First-principles data

Within PBEsol+D3(BJ), Pb incorporated on the Ag sublattice in Ba4AgIn (P4/mmm, No. 123) (1 in every 4 substituted) is found to have a density of states within about 0.4 eV of the Fermi level of 0.953 states/eV per atom.
Within r2SCAN-L, Sc7Ga3N2 (Cmmm, No. 65) is found to have a density of states within about 0.4 eV of the Fermi level of 0.474 states/eV per atom.
KNi2Sb2P2 (Immm, No. 71) was studied in optB88-vdW, where its density of states within about 0.4 eV of the Fermi level equals 0.492 states/eV per atom.
CaPdAl2Ge (Fmm2) was studied in DFT-LDA, where its density of states within about 0.4 eV of the Fermi level equals 0.261 states/eV per atom.
Hf2NiP (P21/m, No. 11) was studied in r²SCAN, where its density of states within about 0.4 eV of the Fermi level equals 0.569 states/eV per atom.
Within r²SCAN, a neutral Al vacancy (site 4 of 7) in Ti4NbAl11 (P4mm, No. 99) (cell size N_atoms = 64) is found to have a density of states within about 0.4 eV of the Fermi level of 0.436 states/eV per atom.
Neutral O at an interstitial site in LaGeI (P-3m1, No. 164) (cell size N_atoms = 24) was studied in r2SCAN-L, where its density of states within about 0.4 eV of the Fermi level equals 0.251 states/eV per atom.
Within HSE, Cu substituting for Ni in Ir4Ni (R-3m) (1 in 7) is found to have a density of states within about 0.4 eV of the Fermi level of 0.697 states/eV per atom.
Ge substituting for Al in AlB2 (P6/mmm) (1 in 8) was studied in HSE, where its density of states within about 0.4 eV of the Fermi level equals 0.106 states/eV per atom.
Br incorporated on the Se sublattice (next to 3 Ta) in a sheet of VTaCSe2 (x_Br = 25%) was studied in WC, where its density of states within about 0.4 eV of the Fermi level equals 0.375 states/eV per atom.
Within OFR2, Cl substituting for O in MgLa2NbO6 (R-3) (1 in 18) is found to have a density of states within about 0.4 eV of the Fermi level of 0.447 states/eV per atom.
Rh6PtGa (C2/m, No. 12) was studied in r2SCAN+D3(BJ)-ATM, where its density of states within about 0.4 eV of the Fermi level equals 1.153 states/eV per atom.
Al incorporated on the Ge sublattice (next to 4 Cu and 4 V) in ZrVCu2Ge4 (P4mm, No. 99) (1 in every 16 substituted) was studied in r2SCAN+SOC, where its density of states within about 0.4 eV of the Fermi level equals 0.328 states/eV per atom.
Sb incorporated on the Bi sublattice in CaCuBi (P63mc, No. 186) (1 in every 8 substituted) was studied in HSE, where its density of states within about 0.4 eV of the Fermi level equals 0.033 states/eV per atom.
Bi substituting for Se (next to 3 Ta) in TaMoS3Se (P3m1) (1 in 6) was studied in rev-vdW-DF2, where its density of states within about 0.4 eV of the Fermi level equals 0.349 states/eV per atom.
Cu incorporated on the Mn sublattice in Sc2MnGe2 (P4/mbm, No. 127) (1 in every 6 substituted) was studied in HISS (remark: not the ground state), where its density of states within about 0.4 eV of the Fermi level equals 0.295 states/eV per atom, its spin polarisation near the Fermi level equals -3.08 %, its net spin moment of the cell equals 22.36 μB and its largest spin moment on one atom equals 4.457 μB.